formula	system	method	remark	ε(+2/0) − E_VBM (orthorhombic Hf0.5Zr0.5O2) [eV]
Hf_Si near the interface of amorphous SiO2 capped with orthorhombic Hf0.5Zr0.5O2(100)	site in the amorphous SiO2 film, 2.1 Å off interface 2, CN = 4 (O)	r²SCAN	one site in one model; includes a wider rearrangement of the stack; involves a charge at which the stack's own anions bond to each other; not converged with the cell's size; its depth differs with its charge; the same calculation in HSE06 missed its lab check	0.96